DFT results

Q: What does r2SCAN with HSE06 band edges give for barium substituting for hafnium (BaHf) in monoclinic hafnium(IV) oxide (P2<sub>1</sub>/c, no. 14) (at the chemical-potential limit giving the lowest formation energy, Δμ(Ba) = -5.74 eV, Δμ(Hf) = -9.21 eV (elemental references)) (remark: not converged with the cell's size; an unsure finite-size correction; not checked against measurements)?
A: The formation energy E<sub>f</sub> of the defect with charge +4 for a Fermi level at the top of the valence band is 4.80 eV.

Task: estimate the HSE06 (relaxed in HSE06) result for F on O's site in amorphous In-Zn oxide (In:Zn = 5:1) (at an O site originally bonded to In at 2.09 Å, In at 2.10 Å, In at 2.16 Å) (remark: a learned potential made the glass; not checked against measurements; one site in one model; may include the glass's own relaxation; the ion has left its site, so it's more like an interstitial near a neutral vacancy).
Answer: transition level ε(+/-) measured down from the CBM -1.06 eV